{"formula": "SSeW", "case": "two-dimensional (2D) nanosheet, isotropic in-plane strain of -0.5%", "xc": "DFT (PBEsol)", "valence band maximum below the vacuum level [eV]": 5.4}
{"formula": "ordered MoS₁.₅Se₀.₅", "case": "two-dimensional (2D) nanosheet", "xc": "MS2", "remark": "doubtful", "valence band maximum below the vacuum level [eV]": 5.4}
{"formula": "AlN", "case": "sheet, -1.6% biaxial strain in its plane", "xc": "rev-vdW-DF2", "valence band maximum below the vacuum level [eV]": 5.5}
{"formula": "P₂S₃Sc₂SeTe₂", "case": "two-dimensional (2D) nanosheet", "xc": "RPBE", "remark": "doubtful", "valence band maximum below the vacuum level [eV]": 5.9}